Computed values

| Crystal | Symmetry | Method | Single-crystal elastic constant C44 [GPa] | ν_H | v_L (polycrystal) [km/s] | Polycrystalline shear wave velocity [km/s] | Debye temperature from elastic constants [K] |
|---|---|---|---|---|---|---|---|
| GaAl₆As₅Bi₂ | R3m, No. 160 | PET-MAD-S 1.6 (machine-learned potential) | 31.42 | 0.259 | 4.659 | 2.657 | 299.2 |